DFT results

According to PET-MAD-S 1.6 (machine-learned potential), Cu2HgSnTe4 in I-4 has a VRH shear modulus G of 17.10 GPa, an isotropic Young's modulus in the Voigt–Reuss–Hill (VRH) scheme of 45.74 GPa, an elastic tensor component C11 of 60.19 GPa, an elastic tensor component C12 of 39.94 GPa, an elastic tensor component C13 of 40.47 GPa and an elastic tensor component C33 of 59.34 GPa.
At the MACE-MPA-0 (machine-learned potential) level, PbZrS3 in Pm-3m shows a VRH shear modulus G of 23.10 GPa, an isotropic Young's modulus in the Voigt–Reuss–Hill (VRH) scheme of 62.05 GPa, an elastic tensor component C11 of 119.5 GPa, an elastic tensor component C12 of 38.99 GPa, an elastic tensor component C44 of 15.65 GPa and a ν_VRH of 0.343.